2H-gallium(III) antimonide, at 600 K by r²SCAN+rVV10 => cubic-to-harmonic force ratio in percent at classical thermal displacements 24, Γ_4ph as a percentage of Γ_total for heat-carrying phonons 30, off-diagonal contribution to lattice thermal conductivity in percent 0.00